When the 99 O atoms in amorphous InGaZnO_x (In/Ga/Zn molar ratio 1/2/1) (defect-free, quenched sample 6) is calculated with HSE06 on r2SCAN geometries (remark: such values missed their lab check; a learned potential made the glass), the mean absolute ¹⁷O NQCC (C_Q) over all O nuclei is 4.52 MHz, the average magnitude of C_Q(¹⁷O) for the 71 O atoms bonded to 3 metals is 5.19 MHz and the average magnitude of C_Q(¹⁷O) for the 28 O atoms bonded to 4 metals is 2.84 MHz.